Formula & Space group & System & Method & Remark & Result \\
\hline
α-Al2O3 & R-3c & C on Al's site, charge +2, spin 1/2, about C1 symmetry, nucleus: O with 3 Al at 1.86 to 2.02 Å, with the most spin & DD-PBE0 on HSE06 geometries & - & ¹⁷O isotropic hyperfine coupling constant -58.4 MHz; anisotropic part b of the ¹⁷O hyperfine interaction (A∥ = a$_{iso}$ + 2b) -125 MHz; oxygen-17 quadrupole coupling constant (QCC) -13.3 MHz; Voronoi spin population of the atom 0.809 electrons \\
TiSi$_2$ & Fddd, no. 70 & C54 phase, b < a < c, (011)[0-11] shear, all other stress components relaxed & r2SCAN meta-GGA & - & shear stress (true) at 21% applied shear strain 20.4 GPa; shear stress (true) at 24.5% applied shear strain 21.0 GPa; shear stress (true) at 26.2% applied shear strain 20.6 GPa; shear stress (true) at 28% applied shear strain 19.3 GPa \\
perovskite SrHfO3 & - & (110) film at 0% biaxial strain, space group P-1, pseudocubic axes a ≤ b, single domain at 0 K and fixed strain & DFT (PBEsol) & not checked against measurements & lowest principal static dielectric constant 27.8; intermediate principal static relative permittivity 31.0; largest eigenvalue of the static dielectric tensor 31.9 \\
entrance-channel complex of the gas-phase Al(CH$_3$)$_3$ + c-(OSiH$_2$OSiH$_2$) → Al(OSiH$_2$OSiH$_2$CH$_3$)(CH$_3$)$_2$ reaction & - & singlet; second reactant: a molecular model of a siloxane ring of two Si; surface modeled: silica & PW6B95-D3(BJ)//ωB97X-D3(BJ) & not checked against measurements & relative enthalpy ΔH at 298 K (isolated reactants taken as zero) -79.3 kJ/mol \\
3C-SiC & F-43m & Sc on C's site, charge +3, Sc relaxed off the site, like an interstitial beside a vacancy & HSE06 (partly with r2SCAN force constants) + T-matrix & not checked against measurements; the defect's scattering is probably a little low; a weak resonance can come from the cell's size; from a small supercell, whose images affect the defect strongly; rough, as an atom is too loosely held to be harmonic & ν$_{res}$ for phonon scattering 1.3 THz \\
C2H4 adsorbed on Ni-terminated δ-Ni2Si(100) (axes b < a < c) & - & - & RPBE//rev-vdW-DF2 & the same calculation in rev-vdW-DF2 missed its lab check & E$_{ad}$ (negative = bound) -0.79 eV; formation energy (reference species: CH$_4$(g), H$_2$(g)) 1.64 eV \\
amorphous 2:1:3 indium-gallium-zinc oxide & - & Ga atom (neighbours O at 1.83, 1.88 and 1.88 Å; H at 1.58 Å; nearest metal Zn at 2.89 Å; 1.58 Å from the defect) at an O vacancy holding one H (charge +1; as H on metal; the missing O was bonded to 1 In, 2 Ga and 1 Zn; nearest metals Ga at 1.8 Å, Zn at 2.0 Å, Ga at 2.3 Å, In at 2.6 Å and In at 3.3 Å) & r2SCAN meta-GGA & such values missed their lab check; a learned potential made the glass & gallium-71 quadrupolar coupling C_Q -13.8 MHz; asymmetry η$_Q$ of the quadrupole coupling tensor 0.57 \\
gaseous ZnMe(OMe)⁺ & - & doublet, cation of: methoxo(methyl)zinc & ωB97X-D3(BJ) & - & distance between the central Zn atom and a coordinating C atom 1.913 Å; R_Zn–O 1.959 Å; angle subtended at Zn by C and O 178 ° \\